Simulation summary

SrInAsO (P63mc)
functional: DFT-r2SCAN
mean atoms-in-molecules (AIM) charge on Sr: 1.57 e
mean atoms-in-molecules (AIM) charge on In: 1.01 e
mean atoms-in-molecules (AIM) charge on As: -1.16 e
mean atoms-in-molecules (AIM) charge on O: -1.42 e

ZrNi4Au (F-43m)
functional: DFT-r2SCAN
mean atoms-in-molecules (AIM) charge on Zr: 1.77 e
mean atoms-in-molecules (AIM) charge on Ni: -0.26 e
mean atoms-in-molecules (AIM) charge on Au: -0.73 e

EuLiCs$_{2}$I$_{6}$ (Fm$\bar{3}$m, no. 225)
functional: r2SCAN+rVV10
mean atoms-in-molecules (AIM) charge on Cs: 0.86 e
mean atoms-in-molecules (AIM) charge on Li: 0.91 e
mean atoms-in-molecules (AIM) charge on Eu: 1.68 e
mean atoms-in-molecules (AIM) charge on I: -0.72 e

AuMg$_{5}$Y$_{6}$ (Cmmm, no. 65)
functional: DFT-r2SCAN
mean atoms-in-molecules (AIM) charge on Y: 1.16 e
mean atoms-in-molecules (AIM) charge on Mg: -0.84 e
mean atoms-in-molecules (AIM) charge on Au: -2.75 e

CsCoHfS3 (P21/m)
functional: DFT-r2SCAN
mean atoms-in-molecules (AIM) charge on Cs: 0.82 e
mean atoms-in-molecules (AIM) charge on Co: 0.57 e
mean atoms-in-molecules (AIM) charge on Hf: 2.18 e
mean atoms-in-molecules (AIM) charge on S: -1.19 e

Ta2WCr (Fm-3m)
functional: DFT-r2SCAN
mean atoms-in-molecules (AIM) charge on Ta: 0.55 e
mean atoms-in-molecules (AIM) charge on W: -1.14 e
mean atoms-in-molecules (AIM) charge on Cr: 0.04 e

Ba3La2UN6 (C2/m)
functional: DFT-r2SCAN
mean atoms-in-molecules (AIM) charge on Ba: 1.32 e
mean atoms-in-molecules (AIM) charge on La: 1.85 e
mean atoms-in-molecules (AIM) charge on U: 2.46 e
mean atoms-in-molecules (AIM) charge on N: -1.69 e

Ba2Rh3AuSn4 (P-4m2)
functional: DFT-r2SCAN
mean atoms-in-molecules (AIM) charge on Ba: 1.28 e
mean atoms-in-molecules (AIM) charge on Rh: -0.91 e
mean atoms-in-molecules (AIM) charge on Au: -0.88 e
mean atoms-in-molecules (AIM) charge on Sn: 0.26 e